Task: estimate the hybrid DFT (HSE06) result for a Si vacancy near the interface of pseudomorphic Si0.5Ge0.5 on Si(001) (4.9 Å into the Si0.5Ge0.5 from interface 1, at a site bonded to 2 Ge + 2 Si) (remark: one site in one model; this method missed its lab check).
Answer: isotropic Ge-73 hyperfine coupling of the atom with the most spin (charge state -1) -192.2 MHz

Task: estimate the hybrid DFT (HSE06) result for interstitial H near the interface of SiO$_{2}$ on Si$_{0.5}$Ge$_{0.5}$(001) strained to Si (host a-SiO$_{2}$, depth from interface 1: 1.8 Å, bonded neighbors: 1 Si at q = +1, 1 Si at q = -1) (remark: one site in one model; this method missed its lab check).
Answer: isotropic Ge-73 hyperfine coupling of the atom with the most spin (charge state 0) -114.1 MHz